Computed values

Formula & Space group & Case & Functional & Remark & Result \\
\hline
amorphous Ga-Zn oxide (Ga:Zn = 1:2) & - & Ga atom (bonded to 4 O; 3.05 Å from the defect) at an O vacancy (charge +2; the missing O was bonded to 1 Ga and 3 Zn; nearest metals Zn at 2.5 Å, Zn at 2.7 Å, Zn at 2.8 Å, Zn at 2.9 Å and Ga at 3.0 Å) & r²SCAN & not checked against measurements; a learned potential made the glass; includes a lasting rearrangement of the glass; without the cell's charged background, about 0.2 eV higher per unit of positive charge; with the core hole its sign may differ & initial-state Ga 1s core-level binding energy shift relative to the Ga average in the defect-free film 0.04 eV; initial-state Ga 1s core-level binding energy shift relative to the same atom in the defect-free structure -0.42 eV \\
Ni(dmap)2 adsorbed on Ni/Si-terminated NiSi(111) precovered with 2.6 N(CH3)2 per nm² & - & 1.54 nm² cell, dmap: 1-dimethylamino-2-propoxide & RPBE//rev-vdW-DF2 & the same calculation in rev-vdW-DF2 missed its lab check on clean surfaces; the layer rearranges into a higher form than its reference, and a lower one may exist; an adsorbed state may be short-lived & ΔE$_{ads}$ relative to the clean surface (positive = weaker adsorption) 3.20 eV \\
aqueous cleavage of the Si-H bond of Si(CH3)3-H (a cluster model of hydrogen-rich SiC or SiCO) by water & - & 3 further explicit waters, in pure water, direct path with no adduct & LC-ωPBE-D3(BJ)/SMD//B3LYP-D4 & this method missed its lab check & G(reactant complex) − G(separated reactants) at 25 °C 20.0 kJ mol⁻¹; G(TS1) − G(separated reactants) for Si-O formation and Si-H cleavage at 25 °C 157.8 kJ mol⁻¹; ΔG(separated reactants → intermediate) at 25 °C, with the bond cleaved and a new substituent on the central atom 145.8 kJ mol⁻¹; Gibbs free energy change from the isolated reactants to the second transition state (hydrogen transfer) at 25 °C 163.2 kJ mol⁻¹; free energy of the product complex with respect to the isolated reactants at 25 °C -57.2 kJ mol⁻¹ \\
amorphous In-Ga-O with In:Ga = 1:5 & - & In atom (bonded to 6 O; 2.84 Å from the defect) at interstitial H (charge +1; as a hydroxyl; nearest metals Ga at 2.3 Å, Ga at 2.5 Å, In at 2.8 Å, Ga at 2.8 Å and In at 3.3 Å) & r²SCAN & not checked against measurements; a learned potential made the glass; includes a lasting rearrangement of the glass; without the cell's charged background, about 0.2 eV higher per unit of positive charge; with the core hole its sign may differ & initial-state In 1s core-level binding energy shift relative to the In average in the defect-free film -0.26 eV; initial-state In 1s core-level binding energy shift relative to the same atom in the defect-free structure 0.16 eV \\
orthorhombic RhSi & No. 62 & dissolved Zr, rich limits set by the pure elements or spontaneous vacancies, ignoring other compounds & PBEsol on r²SCAN geometries & the same calculation in r2SCAN missed its lab check; may not be converged with the cell's size; this route is in doubt & equilibrium activation energy Q for diffusion via Rh vacancies in the Rh-rich limit, measured from its lowest-energy site 6.90 eV; equilibrium activation energy Q for diffusion via Rh vacancies in the Si-rich limit, measured from its lowest-energy site 3.39 eV \\
bare α-Al2O3(0001) & - & reaction Zr(NMe2)4 → Zr(NMe2)3* + NMe2* (dissociative adsorption), 1.37 nm² cell & RPBE//r²SCAN+rVV10 & not checked against measurements & adsorption energy prior to reaction (negative values indicate binding) -2.85 eV; reaction energy from infinitely separated reactants to the product, best site found -3.19 eV \\
adsorbed CH$_{3}$OH on Ir(100) & - & - & detailed balance with unit sticking on optB88-vdW//rev-vdW-DF2 & the same calculation in rev-vdW-DF2 missed its lab check on binding energies & log10(k$_{des}$/s⁻¹) at 200 °C 8.5; log10(k$_{des}$/s⁻¹) at 300 °C 9.8; log10(k$_{des}$/s⁻¹) at 400 °C 10.6 \\
the reaction CH3OH* → CH3O* + H* on Mo(321) precovered with 2.4 (Cp) per nm² & - & 1.67 nm² cell & rev-vdW-DF2 & this method missed its lab check on clean surfaces' barriers; the layer has a lower arrangement that the search missed & energy barrier for the surface reaction from the adsorbed initial state 0.24 eV; reverse E$_{a}$ relative to isolated adsorbed products 1.93 eV \\
NbN & P-6m2 & Ni on Nb's site, rich limits set by the pure elements or spontaneous vacancies, ignoring other compounds & r²SCAN & not checked against measurements & Ni impurity formation energy in the Nb-rich limit, referenced to bulk Ni 3.68 eV; Ni impurity formation energy in the N-rich limit, referenced to bulk Ni 1.02 eV \\
4H-SiC & P63mc & Cl on C's site next to vanadium (V, which isn't a vacancy) on Si's site, 4H polytype, charge +2, spin 1, on the quasi-cubic site of C and the quasi-cubic site of Si, about C3v symmetry, nucleus: Si with 4 C at 1.85 to 1.93 Å, 2.68 Å from the atom with the most spin, mean of 3 alike & DD-PBE0 on HSE06 geometries & the isotropic part lacks core polarization & ²⁹Si isotropic hyperfine coupling constant -17.5 MHz; anisotropic ²⁹Si hyperfine constant b (A∥ = a + 2b) -0.79 MHz \\
W atom migration along the coincidence-matched Ir(111)/TiN(111) heterointerface with Ti-terminated TiN & - & matched at 16:13 surface cells, rotated by 13.9°, TiN strained by 0.8% and 0.8% & PBEsol & the same calculation in r2SCAN missed its lab check; an idealized interface; metastable, as the host can rebuild around the defect & energy of the W_Ir–V_Ir pair relative to the most stable W state there 1.51 eV \\
amorphous In-Zn oxide (In:Zn = 2:1) & - & Zn atom (bonded to 5 O; 3.50 Å from the defect) at an O vacancy with one H 2.8 Å away (charge -1; as H on metal; the missing O was bonded to 3 In; the metals nearest to the vacant site are In at 1.4 Å, Zn at 2.0 Å, Zn at 2.4 Å, In at 2.5 Å and Zn at 3.2 Å) & HSE06 on r²SCAN geometries & such values missed their lab check; a learned potential made the glass; the structure isn't a minimum in HSE06; it may ionize in a larger cell; metals trap two of the electrons, and in HSE06 such forms are almost never as stable as charge +1 & zinc-67 quadrupolar coupling C_Q -19.4 MHz \\
ZrSiO4 & I41/amd & P on Si's site next to a vacancy of Zr, charge 0, spin 1/2, about C1 symmetry, nucleus: Zr with 8 O at 1.97 to 2.38 Å, 2.38 Å from the atom with the most spin & DD-PBE0 on HSE06 geometries & this charge is never the stable one; the isotropic part is numerically unsure by about 3 MHz; the isotropic part lacks core polarization & ⁹¹Zr isotropic hyperfine coupling constant 7.34 MHz \\
Bi substituted at the Nb position in non-crystalline NbN & - & mean over sites & r²SCAN & not checked against measurements; a learned potential made the glass; some hops differ from the host atom's; sites were chosen for an easy hop of the host's atom & vacancy binding energy, E$_{b}$, with a neighbouring Nb vacancy (positive if attractive) 0.52 eV; activation energy of the vacancy hop relative to that of Nb itself (difference in barriers minus vacancy binding) -1.53 eV \\
C on O's site near the interface of amorphous HfO2 on amorphous In2O3 & - & 6.4 Å into the amorphous In2O3 from interface 1 & TASK & one site in one model; one charge is only metastable; the glass itself may hold the carrier; includes a wider rearrangement of the stack; a lower state of another sort isn't counted; an unsure charge correction; the same calculation in HSE06 missed its lab check & +6/+4 CTL referenced to the VBM of amorphous In$_{2}$O$_{3}$ 2.24 eV \\
hcp Ru (20$\bar{2}$1)[1$\bar{2}$10] symmetric tilt grain boundary containing Zr & - & substituting for Ru 2.4 Å from the boundary plane, one solute atom per 0.72 nm² & r²SCAN & this method missed its lab check & ΔE$_{seg}$ (bulk Ru substitutional reference, negative = exothermic segregation) -0.13 eV \\
β-Ga2O3 & C2/m & Fe on Ga's site next to Li on Ga's site, charge -1, spin 2, on the Ga site with 4 O at a mean 1.84 Å and the Ga site with 6 O at a mean 2.00 Å, about C1 symmetry, nucleus: O with 2 Ga at 1.86 to 1.94 Å and 1 Fe at 1.95 Å, 1.95 Å from the atom with the most spin & HSE06 & - & PAW-sphere p spin population of the atom 0.110 electrons \\
cubic Mo$_{3}$Si & No. 223 & vacancy-mediated titanium diffusion, on Mo's site, paired with a vacancy of Mo & r²SCAN & - & Bader charge on Ti in the most stable configuration 1.21 e; magnetic moment of the titanium atom in the minimum-energy configuration 0 μ_B; ΔV$_{rel}$ (ground state) -6.0 Å³; minimum Ti-Mo distance in the ground state 2.43 Å; minimum Ti-Si distance in the ground state 2.71 Å \\
wurtzite AlN & No. 186 & $\mathrm{Zr_{Al}}$-$\mathrm{N_{i}}$ pair, charge 0, atom: N with 1 N at 1.48 Å, 2 Al at 1.78 to 1.91 Å and 1 Zr at 2.08 Å, part of the defect & r²SCAN & - & QTAIM atomic charge of N in the ground state -1.43 e; change in N Bader charge relative to the perfect crystal 0.97 e \\
the product complex of the gas-phase reaction Hf(CH3O)(MeCp)2(CH3) + Si(NH2)4 → Hf(CH3O)(MeCp)(CH3)(NH2) + Si(NH2)3(cyclo[C(CH3)CHCHCHCH]) & - & singlet; second reactant: a molecular model of an amino group; surface modeled: silicon nitride & PW6B95-D3(BJ)//ωB97X-D3(BJ) & not checked against measurements & ΔH(298 K) relative to separated reactants 55.5 kJ mol⁻¹ \\
*AlCl2F → *AlCl2 + *F on NiAl(100) (Al-terminated) & - & - & r²SCAN+rVV10//rev-vdW-DF2 & the same calculation in rev-vdW-DF2 missed its lab check & energy barrier for the surface reaction from the adsorbed initial state 0.61 eV; saddle-point energy with respect to the gaseous reactant -2.38 eV \\
short-circuited TiN(111)/Al$_{0.67}$Sc$_{0.33}$N(0001)/TiN(111) capacitor with a wurtzite film and Ti-terminated electrodes & - & 8 cation planes thick, ordered alloy with zigzag chains of the rarer cation, rock-salt TiN strained to fit the film, single domain, with Ga in place of all the outermost cations at its top interface, at the top electrode & LDA on r²SCAN+rVV10 geometries & the same calculation in r2SCAN+rVV10 missed its lab check; the electrode is strained by up to 5.6%; an interface reacted; carriers spilled into the film in r2SCAN+rVV10, so barriers and fields reflect a pinned band edge, not the interface; includes any change in the interface's bonding & n-type SBH difference between polarization states (away from minus toward the electrode) -1.12 eV \\
bare MgO(100) & - & ordered monolayer of the amine C12H27N (R-NH2 → RNH2*, R = dodecyl) & rev-vdW-DF2 & not checked against measurements; a small difference, which magnifies errors & reaction energy per additional molecule as coverage goes from 3.25 to 3.79 nm⁻² (negative if favourable) -1.7 eV; reaction energy per additional molecule as coverage goes from 3.79 to 4.55 nm⁻² (negative if favourable) -1.6 eV \\
SiMe4 adsorbed on hydroxylated monoclinic HfO2(001), with 7.6 bridging OH per nm² & - & coverage 0.95 per nm², intact & RPBE-D3//r²SCAN+rVV10 & not checked against measurements & adsorption energy E$_{ads}$ (negative = exothermic) -0.57 eV \\